formula & symmetry & case & theory & remark & result \\
\hline
Zr2CB & P-3m1 & - & DFT-PBE & - & DOS near E_F (about ±0.2 eV) 0.412 states/eV per atom; mean Fermi velocity ⟨v_F⟩ 5.140 10⁵ m/s \\
MoCoNiCu & I-4m2 & - & revPBE & - & DOS near E_F (about ±0.2 eV) 0.765 states/eV per atom; mean Fermi velocity ⟨v_F⟩ 2.873 10⁵ m/s \\
Hf2TiCN2 & P3m1 & - & vdW-DF-cx & - & DOS near E_F (about ±0.2 eV) 0.296 states/eV per atom \\
NaCl-type yttrium arsenide & - & - & DFT-PBEsol & - & DOS near E_F (about ±0.2 eV) 0.116 states/eV per atom; direction-averaged Drude plasma frequency 2.542 eV; directionally averaged resistivity–mean free path product 55.46 10⁻¹⁶ Ω m² \\
Ti2AgAl & P3m1 & - & r2SCAN+SOC & doubtful & DOS near E_F (about ±0.2 eV) 0.488 states/eV per atom \\
CuRu3 & P4/mmm & fixed CuAl3 cell & DFT (LDA) & - & DOS near E_F (about ±0.2 eV) 1.468 states/eV per atom; mean Fermi velocity ⟨v_F⟩ 3.373 10⁵ m/s \\
VNbCN & R3m & fixed TiNbCN cell & DFT-PBEsol & - & DOS near E_F (about ±0.2 eV) 0.445 states/eV per atom; mean Fermi velocity ⟨v_F⟩ 4.451 10⁵ m/s; direction-averaged Drude plasma frequency 4.986 eV; Drude plasma frequency for light polarized in the basal plane 5.554 eV; Drude plasma energy ħω_p along the c axis 3.587 eV; directionally averaged resistivity–mean free path product 9.640 10⁻¹⁶ Ω m² \\
TiIn2 & I4/mmm & - & DFT-PBEsol & doubtful & DOS near E_F (about ±0.2 eV) 0.504 states/eV per atom \\
AlB2-type scandium diboride & - & applied [11-20]–[0001] shear of +4.5% & PW91 & - & DOS near E_F (about ±0.2 eV) 0.313 states/eV per atom; mean Fermi velocity ⟨v_F⟩ 5.897 10⁵ m/s; direction-averaged Drude plasma frequency 5.503 eV; directionally averaged resistivity–mean free path product 10.05 10⁻¹⁶ Ω m²; E_strained − E_unstrained 11.46 meV/atom; tangential stress 8.156 GPa \\
RuMo3N4 & P-6m2 & fixed TaMo3N4 cell & r2SCAN+SOC & - & DOS near E_F (about ±0.2 eV) 0.527 states/eV per atom \\
rhombohedral Sb & R-3m & at 0.5 GPa & DFT-r2SCAN & doubtful & DOS near E_F (about ±0.2 eV) 0.089 states/eV per atom \\
NiCuSn2 & P-3m1 & - & revPBE & - & DOS near E_F (about ±0.2 eV) 0.438 states/eV per atom; mean Fermi velocity ⟨v_F⟩ 7.898 10⁵ m/s \\